DFT results

r²SCAN+rVV10 predicts that HfSTe in P$\bar{6}$m2, no. 187 (remark: without LO-TO splitting) has a highest Γ-point phonon frequency of 369 1/cm.
DFT (PBEsol) predicts that RbScIn$_{2}$Cl$_{6}$ in R3, no. 146 has a bulk modulus B of 15 GPa.
DFT (PBEsol) predicts that Nb4InGa in C2/m has a frequency of the lowest Γ-point optical mode (negative values denote imaginary frequencies) of 91.49 1/cm.
hybrid DFT (HSE06) gives TiIrRhPt in Pmmm, no. 47 a volume of 14.2 Å³ per atom.
hybrid DFT (HSE06) gives Mg$_{3}$Mn$_{3}$Se$_{4}$Te$_{2}$ in P3m1, no. 156 (biaxial ε$_{∥}$ = +3%, (0001) plane) (remark: not the ground state) a frequency of the lowest Γ-point optical mode (negative values denote imaginary frequencies) of 25.90 1/cm.
Measurements on unstrained Ti2AlN (MAX phase, P63/mmc) find a band gap of 0 eV (a metal, no gap). HSE12s predicts that Ti2AlN in P63/mmc (+2.25% shear strain between [0001] and [11-20]) has a computed bandgap of 0.00 eV.
DFT (r2SCAN) predicts that NaBZrO$_{4}$ in I$\bar{4}$, no. 82 has an average electron effective mass of 0.71 m_0.
PET-OMAD-S (machine-learned potential) predicts that Mo$_{2}$SiGe in Amm2, no. 38 has a volume of 14.5 Å³ per atom.
LAK predicts that Al$_{6}$As$_{5}$N in P31m, no. 157 (remark: doubtful: it includes the strain energy of another functional's geometry) has a ΔH$_{mix}$ relative to AlN (P63mc) and AlAs (P63mc) of 128.3 meV per atom.
hybrid DFT (HSE06) gives Ti$_{4}$AgAl$_{3}$ in I4/mmm, no. 139 an elastic stiffness coefficient c$_{33}$ of 177.3 GPa, an elastic stiffness coefficient c$_{44}$ of 102.6 GPa, a ν$_{H}$ of 0.290, a speed of sound (longitudinal, polycrystalline) of 6.418 km s⁻¹, a transverse acoustic velocity v$_{T}$ in polycrystalline form of 3.488 km s⁻¹ and a Debye temperature from elastic constants of 458.1 K.
vdW-DF-C09 predicts that CuSiSO$_{2}$ in Pmc2$_{1}$, no. 26 (at a pressure of 2 GPa) has an average DOS within approximately ±0.2 eV of the Fermi level of 0.440 states/eV per atom.
hybrid DFT (HSE06) predicts that LaZrBiO6 in P312 (remark: without LO-TO splitting) has a highest Γ-point phonon frequency of 637 1/cm.
PET-OMAD-S (machine-learned potential) predicts that CdZn2SeTe2 in P2 (+2.4% uniaxial strain along [010]) has a ΔE vs. the undeformed cell of 2.840 meV per atom and an applied uniaxial stress (σ > 0 for tension) of 1.493 GPa.
DFT (r2SCAN) gives beta-Mg$_{2}$V$_{2}$O$_{7}$ (biaxial ε$_{∥}$ = -3%, (010) plane) a largest O–ligand distance in the first coordination shell of 1.812 angstrom and a lattice strain perpendicular to the (010) planes of 2.289 %.
DFT (r2SCAN) gives Ti3RuPt2Fe3Al3 in Imm2 (remark: doubtful) a ΔH$_{mix}$ relative to TiRuFeAl (F$\bar{4}$3m) and TiPtFeAl (F$\bar{4}$3m) of -31.41 meV per atom, a ν$_{H}$ of 0.248, a speed of sound (longitudinal, polycrystalline) of 6.025 km s⁻¹, a transverse acoustic velocity v$_{T}$ in polycrystalline form of 3.487 km s⁻¹ and a Debye temperature from elastic constants of 484.4 K.
DFT (r2SCAN) gives K$_{6}$OPo$_{2}$ in P$\bar{3}$m1, no. 164 a static dielectric constant of 8.7.